According to PW91, the (0001) surface of alpha-quartz SiO2 [P3221] (12.7 Å film) has a calculated band gap of 3.86 eV. In the lab, bulk SiO2 (quartz, P3121) shows a band gap of 9.3 eV (single crystal, 298 K, indirect).

At the MACE-MPA-0 (machine-learned potential) level, Mg2Zn(001) surface [C2/c] (7.5 Å thick film) shows a surface energy of 0.55 J/m2.

At the PET-OMat-S (machine-learned potential) level, a substitutional Se impurity at the P site in AlGaNP [R3m] (sublattice concentration 1/7) shows a substitution energy of -0.43 eV.

At the revPBE level, the (10-10) surface of MgCd2Se3 [P63mc] (11.3 Å film) shows an electron affinity of 4.24 eV.

At the PBE level, Mn3IrN [R-3m] (remark: not the ground state) shows a lattice constant a of 5.517 Å, a lattice constant c of 6.760 Å, a density of 10.37 g/cm³, a mean distance to the nearest neighbour of 2.112 Å and a mean distance from Ir to its 12 nearest neighbours of 2.759 Å.

At the PBEsol level, the (010) surface of PtNiGe2 [P21/m] (7.2 Å film) shows a surface energy of 1.54 J/m2.

At the PBE level, the (110) surface of NaLiCl2 [P4/mmm] (10.7 Å film) shows an electron affinity of 1.36 eV.

According to PBEsol, the (001) surface of Cu3Al2 [C2/m] (15.5 Å film) has a density of states within about 0.2 eV of the Fermi level of 0.293 states/eV per atom.

According to HSE06@PBE, In3Al2BP3Sb3 [P31m] has a calculated band gap of 0.99 eV.

According to r²SCAN, TaAs(110) surface [I4_1md] (7.3 Å thick film) has a surface energy of 2.01 J/m2.

At the r²SCAN level, the neutral Hg self-interstitial in ordered Hg0.5Zn0.5Se0.5Te0.5 [P3m1] (vs. pure elements, 36 atoms/cell) shows a formation energy of 1.67 eV.

According to PBE+D3(BJ), MoSTe [Cm] has a formation energy of -0.61 eV/atom.

At the HSE06@PBE level, CaCl2 [Fm-3m] shows a calculated smallest direct gap of 6.389 eV. Experiment gives CaCl2 (Pnnm) a band gap of 10.5 eV (single crystal, XPS and quantum yield).

According to rVV10, SnCdSeTe [R3m] has a lattice constant a of 4.346 Å and a lattice constant c of 21.11 Å.

At the PET-OMat-S (machine-learned potential) level, YFeNiSi2 [I-4m2] shows a shear modulus (Hill average) of 91.15 GPa, a Young's modulus (Hill average) of 225.0 GPa, an elastic constant C11 of 240.9 GPa, an elastic constant C12 of 75.54 GPa, an elastic constant C13 of 99.37 GPa and an elastic constant C33 of 239.9 GPa.

According to PW91, GeBi2Te4 [R3m] has a hole mass (harmonic mean over directions) of 0.212 m_e.